Computed values

LDA on rescaled PBEsol geometries predicts that a kink in a step parallel to the [011] direction on the (100) facet of Cu (Fm-3m) (unreconstructed, from the vicinal (29 -5 3) surface with kinks 10.1 Å apart and terraces 9.1 Å wide) (remark: the same calculation in r2SCAN+rVV10 missed its lab check; not converged with the slab's thickness or the k-mesh) has a kink formation energy Ek of 153 meV, an average distance between independent, thermally generated kinks as estimated at 25 °C of 48 nm, an average distance between independent, thermally generated kinks as estimated at 200 °C of 5.6 nm and an average distance between independent, thermally generated kinks as estimated at 400 °C of 2.0 nm.